Calculated properties

At the vdW-DF3-opt2 level, Y2O2Se (yttrium oxyselenide) [P-3m1, #164] shows a theoretical Eg (direct) of 2.409 eV.